Calculated properties

With DFT-HSE06, we obtain for Tc on the Si site (Tc(Si)) in zinc-blende SiGe (an ordered alloy, charge 0, spin 1/2, about D2d symmetry, nucleus: Ge with 3 Si at 2.40 to 2.41 Å and 1 Tc at 2.42 Å, 2.42 Å from the atom with the most spin, mean of 4 alike) (remark: the isotropic part lacks core polarization) a principal ⁷³Ge hyperfine value (smallest in size) of 17.1 MHz, a principal ⁷³Ge hyperfine value (middle in size) of 17.8 MHz and a principal ⁷³Ge hyperfine value (largest in size) of 22.3 MHz.
Calculations on Au on the Ge site (Au(Ge)) in rutile germanium oxide (charge 0, spin 1/2, about C2h symmetry, nucleus: Ge with 6 O at 1.82 to 1.93 Å, 2.94 Å from the atom with the most spin, mean of 2 alike) with DFT-HSE06 (remark: the isotropic part lacks core polarization) yield a principal ⁷³Ge hyperfine value (smallest in size) of 6.16 MHz, a principal ⁷³Ge hyperfine value (middle in size) of 6.63 MHz and a principal ⁷³Ge hyperfine value (largest in size) of 6.63 MHz.
Calculations on Ga on Si's site next to Ge on Si's site in alpha-quartz SiO2 (P3221) (charge 0, spin 1/2, about C1 symmetry, nucleus: Ge with 4 O at 1.71 to 1.81 Å, part of the defect, 1.81 Å from the atom with the most spin) with DFT-HSE06 (remark: HSE06, which gave the structure, may spread the hole too far; the isotropic part lacks core polarization) yield a principal ⁷³Ge hyperfine value (smallest in size) of 16.6 MHz, a principal ⁷³Ge hyperfine value (middle in size) of 16.8 MHz and a principal ⁷³Ge hyperfine value (largest in size) of 18.0 MHz.
Calculations on a Zr–Ge defect pair (Zr(Y)–Ge(Y)) in cubic yttrium(III) oxide (#206) (charge +1, spin 1/2, on the Y site with 6 O at a mean 2.28 Å and the Y site with 6 O at a mean 2.28 Å, about C1 symmetry, nucleus: Ge with 3 O at 1.84 to 1.90 Å, part of the defect and with the most spin) with DFT-HSE06 (remark: this charge is never the stable one; the isotropic part lacks core polarization) yield a principal ⁷³Ge hyperfine value (smallest in size) of -835 MHz, a principal ⁷³Ge hyperfine value (middle in size) of -836 MHz and a principal ⁷³Ge hyperfine value (largest in size) of -884 MHz.